In the lab, AlN (2H, P63mc) shows a band gap of 6.2 eV (300 K). With HSE06@PBE, we obtain for B1 aluminum nitride a computed band-gap energy of 6.0 eV. Calculations on orthorhombic AlGaYN3 (space group Imm2) (constrained to the InGaAlN3 lattice) with DFT-PBE yield a direction-averaged hole mass mh (harmonic mean) of 0.584 m_e. With DFT-PBEsol, we obtain for K4InTaCl12 (space group R-3m) (-1.5% biaxial strain in the (0001) plane) a computed direct gap Eg,dir of 1.551 eV. With DFT-PBE, we obtain for GaSb (space group I-4m2) a density of states within about 0.2 eV of the Fermi energy of 0.417 states/eV per atom and an average Fermi velocity of 11.48 10⁵ m/s.